Computed values

Calculations on TlAl₂Ir₃Mn₃Ta₃ (Imm2) (-0.75% biaxial strain in the (001) plane) with PET-OMat-S (machine-learned potential) yield a strain energy of 1.932 meV per atom and a mean in-plane stress (negative in compression) of -2.727 GPa.
With PBEsol, we obtain for Si₄C₃Ge (Pmm2) (-1% biaxial strain in the (001) plane) (remark: doubtful) a strain energy of 2.370 meV per atom.
Calculations on Al₃N₂P (Imm2) (-1.6% biaxial strain in the (001) plane) with LDA yield a strain energy of 3.994 meV per atom and a mean in-plane stress (negative in compression) of -3.082 GPa.
With PET-OMat-S (machine-learned potential), we obtain for CoFe₂Ge (P4/mmm) (-0.5% biaxial strain in the (100) plane) a strain energy of 0.266 meV per atom and a mean in-plane stress (negative in compression) of -0.719 GPa.